Simulation summary

With a photodiode's simulation (drift-diffusion, with HSE06's gap and carriers and r²SCAN+rVV10's spectrum), we obtain for SrAu₂SiSe₄ (I222, orthorhombic) a bandwidth-efficiency product of 0.00 GHz and a QE at 850 nm of 0.00 %.

With DFT-PBEsol, we obtain for InNbS₂ (P6̄m2, hexagonal) a phonon contribution to the resistivity at T = 300 K along the best-conducting axis of 51.05 uOhm cm, an electrical resistivity anisotropy ratio (max/min) of 1.14, a phonon-limited electrical resistivity at 77 K from the Ziman formula of 10.63 uOhm cm, a temperature coefficient of resistivity (TCR) due to electron-phonon scattering at 300 K of 0.362 % per K, a Drude relaxation time at 300 K of 10.4 fs and a Drude plasma frequency ωp from PBEsol of 2.90 eV.

Calculations on Sr2ZnO3 (C2/c) with DFT-HSE06 yield a lattice contribution to the a-axis thermal conductivity at 300 K (HSE06 + BTE) of 1.60 W/m·K, a bb component of the lattice thermal conductivity tensor at 300 K (BTE with HSE06 force constants) of 2.15 W/m·K, a HSE06 κph(300 K) along the crystallographic c axis from the Peierls–Boltzmann equation of 2.05 W/m·K, a κ-weighted median phonon MFP (HSE06, BTE, 300 K) of 16.1 nm, an average isotopically pure lattice thermal conductivity at 300 K (BTE, HSE06) of 1.94 W/m·K and a four-phonon scattering fraction for heat-carrying phonons at 300 K (BTE, HSE06) of 10.2 %.

With DFT-r2SCAN, we obtain for FeSn2 (I4/mcm) a shear modulus G of 61 GPa and a Young's modulus of elasticity of 147 GPa.